Calculations on the (001) surface of KSmF4 (Pnma) (7.7 Å film) with r2SCAN+SOC yield an ionization energy of 5.2 eV. Calculations on the (10-11) surface of ScVO3 (R-3) (8.5 Å film) with r²SCAN yield an ionization energy of 3.4 eV. With HSE, we obtain for a cubic CrSbSe(0 0 1) slab (P2₁3) (t_film = 12.6 Å) an ionization energy of 5.2 eV. With GGA-PBEsol, we obtain for the (110) surface of Ba2CaRuO6 (Fm-3m) (5.9 Å film) (remark: not the ground state) an ionization energy of 3.7 eV. With mBEEF, we obtain for a two-dimensional (2D) nanosheet of H₄NBr phase III (1-layer slab) an ionization energy of 7.6 eV. With HSE06+D3, we obtain for a two-dimensional (2D) nanosheet of orthorhombic AuHS (Aem2) (3 monolayers) an ionization energy of 5.4 eV. Calculations on the (110) surface of SrReO3 (C2/m) (15.6 Å film) with r²SCAN yield an ionization energy of 3.5 eV. Calculations on a cubic BiPdSe(0 0 1) slab (P2₁3) (t_film = 6.4 Å) with MGGAC yield an ionization energy of 4.9 eV. With r2SCAN+D3(BJ), we obtain for a two-dimensional (2D) nanosheet of rhombohedral HfSeHBr (R3m) (2 monolayers) (remark: doubtful) an ionization energy of 6.4 eV. Calculations on an orthorhombic Au₂CsP(0 1 0) slab (Cmcm) (t_film = 7.2 Å) with HSE yield an ionization energy of 3.4 eV. Calculations on a monoclinic ordered CdS₀.₂Te₀.₈(0 1 0) slab (Cm) (t_film = 9.0 Å) with r²SCAN yield an ionization energy of 5.7 eV. With SCAN, we obtain for a rhombohedral GeSi₅(101̄1) slab (R32) (11.1-Å-thick slab passivated with hydrogen) an ionization energy of 4.9 eV. Calculations on a tetragonal CdAg₂I₄(1 0 1) slab (I4̄2m) (t_film = 11.3 Å) with GGA-PBEsol yield an ionization energy of 5.9 eV. Calculations on a monoclinic SnPb₅S₆(1 1 0) slab (P2/m) (t_film = 10.8 Å) with LDA yield an ionization energy of 4.8 eV. Calculations on the (100) surface of In2SnTeO8 (Cmmm) (10.0 Å film) with HISS+SOC yield an ionization energy of 8.2 eV. With rVV10, we obtain for a two-dimensional (2D) nanosheet of monoclinic HfSSe (C2/m) (2 monolayers) an ionization energy of 5.9 eV. With mTASK, we obtain for a two-dimensional (2D) nanosheet of monoclinic SiTe₂ (P2₁/c) (1-layer slab) an ionization energy of 5.3 eV. With GGA-PBEsol, we obtain for a trigonal LuLi₂KSb₂(112̄0) slab (P3̄m1) (t_film = 9.2 Å) an ionization energy of 3.4 eV. Calculations on a trigonal PbGeTeO₆(112̄0) slab (P312) (t_film = 10.2 Å) with GGA-PBEsol yield an ionization energy of 7.2 eV. With TASK, we obtain for the (010) surface of YMoN3 (P21/m) (5.4 Å film) an ionization energy of 3.9 eV. Calculations on a hexagonal SrO(101̄1) slab (P6₃/mmc) (t_film = 6.0 Å) with N12-SX yield an ionization energy of 5.1 eV. With r²SCAN, we obtain for a slab cut parallel to the (111) plane of RhSr₂ (t ≈ 8 Å, outermost Sr atoms replaced with Na) an ionization energy of 3.1 eV. Calculations on a two-dimensional (2D) nanosheet of monoclinic ordered GaSe₀.₇₅S₀.₂₅ (C2/m) (1-layer slab) with HISS+SOC (remark: doubtful) yield an ionization energy of 6.7 eV. With HISS, we obtain for a tetragonal SnCrO₄(1 0 0) slab (I4̄m2) (t_film = 3.8 Å) (remark: doubtful: this k-mesh is coarse for a metal) an ionization energy of 8.7 eV.